{"compound": "C11H12N4", "space_group": "P-1", "method": "r2SCAN+rVV10", "electron density-of-states effective mass [mₑ]": 4.3, "effective density of states in the conduction band at 300 K [cm^-3]": 2.2e+20, "CB1–CB2 separation [eV]": 0.08, "hole mass [mₑ]": 3.7, "hole DOS effective mass [mₑ]": 5.6, "effective density of states in the valence band at 300 K [cm^-3]": 3.3e+20}
{"compound": "monoclinic francium vanadium sulfide FrVS₂", "space_group": "C2/c, #15", "method": "r2SCAN+rVV10", "electron density-of-states effective mass [mₑ]": 8.2, "effective density of states in the conduction band at 300 K [cm^-3]": 5.9e+20, "CB1–CB2 separation [eV]": 0.81, "hole mass [mₑ]": 4.9, "hole DOS effective mass [mₑ]": 11, "effective density of states in the valence band at 300 K [cm^-3]": 8.6e+20}